First-principles data

Calculations on a neutral Zn-on-Sn antisite in ZnSnSiO5 (Amm2) (48-atom cell) with TM yield a calculated largest energy gap near the Fermi level of 1.298 eV and a calculated HOMO-LUMO energy gap ΔE$_{HL}$ of 0.000 eV.
Calculations on the Re$_\text{Ti}$ defect in Rh$_{3}$Ti (Pm-3m, No. 221) (dopant: Re, 25%) with r2SCAN meta-GGA yield a cell length a of 3.818 angstrom, an average nearest-neighbor distance at the 12-coordinate dopant site of 2.676 angstrom and a change in average atomic volume of -0.212 %.
Calculations on the Hg$_\text{Zn}$ defect in ZnCo$_{2}$Zr (P4/mmm, No. 123) (sublattice concentration 1/8) with PET-OMAD-S (machine-learned potential) yield a substitution energy E$_{sub}$ of 0.68 eV.
With BEEF-vdW, we obtain for the Cd$_\text{Na}$ defect in RuNa$_{2}$F$_{6}$ (P-31m, No. 162) (sublattice concentration 1/6) a density of states N(E) averaged over approximately E$_{F}$ ± 0.4 eV of 0.390 states/eV per atom, a spin polarisation of the electronic states near the Fermi level of -97.52 %, a net μ$_{spin}$ per cell of 5 μB and a maximum atom-resolved spin moment of 1.332 μB.
With HSE06 hybrid DFT, we obtain for the (010) surface of InAlTe3 (P21/c) (12.2 Å film) a calculated VBM–CBM gap of 1.60 eV.
Calculations on the (11-20) face of W$_{2}$Zr$_{2}$C$_{3}$ (R-3m, No. 166) (d$_{slab}$ = 4.7 Å) with DFT (PBEsol) yield an E$_{surf}$ of 3.36 J/m2.
With r2SCAN meta-GGA, we obtain for the (100) face of Li$_{2}$KF$_{3}$ (I4/mmm, No. 139) (d$_{slab}$ = 9.4 Å) an E$_{surf}$ of 0.50 J/m2.
With DFT (PBEsol), we obtain for the Cu$_\text{Pd}$ defect (site 2 of 2) in Pd$_{3}$Na$_{2}$O$_{4}$ (Immm, No. 71) (sublattice concentration 1/12) a cell length a of 3.038 angstrom, a length of lattice vector b of 5.423 angstrom, a c-axis length of 13.13 angstrom, an average nearest-neighbor distance at the 4-coordinate dopant site of 1.985 angstrom and a change in average atomic volume of -0.921 %.
Calculations on the (101) face of Al$_{3}$Rh$_{2}$Ir (P4/mmm, No. 123) (d$_{slab}$ = 11.3 Å) with OFR2 yield a vacuum work function of 3.94 eV.
Calculations on the (010) face of lutetium pyrosilicate (P2$_{1}$/c, No. 14) (d$_{slab}$ = 5.3 Å) with r2SCAN+rVV10 yield an E$_{vac}$ − E$_{CBM}$ of 2.69 eV.
With r2SCAN meta-GGA, we obtain for the W$_\text{Sn}$ defect (10-fold site) in Sn$_{3}$Pt$_{2}$ (P6$_{3}$/mmc, No. 194) (dopant: W, 5.56%) a density of states N(E) averaged over approximately E$_{F}$ ± 0.4 eV of 0.354 states/eV per atom.
With PET-MAD-S 1.6 (machine-learned potential), we obtain for Zn2GaPN4 (I-4) an elastic tensor component C$_{44}$ of 155.7 GPa, a Poisson's ratio (Voigt–Reuss–Hill average) of 0.261, an aggregate compressional wave velocity V$_{P}$ of 7.680 km/s, a transverse wave speed c$_{T}$ in a polycrystalline solid of 4.371 km/s and a Debye temperature from elastic constants of 658.6 K.
With HSE06+D3(BJ), we obtain for a freestanding sheet of Hf$_{3}$ScTe$_{8}$ (C2/m, No. 12) (2-layer-thick film) a density of states N(E) averaged over approximately E$_{F}$ ± 0.2 eV of 0.194 states/eV per atom.
With r2SCAN+D3(BJ), we obtain for Mg4SnGeO8 (F-43m) a mean atomic volume of 10.5 Å3/atom.
Calculations on RuNi2Ga3 (P4/mmm) with DFT (PBEsol) yield a mean atomic volume of 12.4 Å3/atom.
With HSEsol, we obtain for the (001) face of ZnNi$_{4}$O$_{5}$ (Immm, No. 71) (d$_{slab}$ = 21.9 Å) (remark: not the ground state) a calculated VBM–CBM gap of 1.87 eV.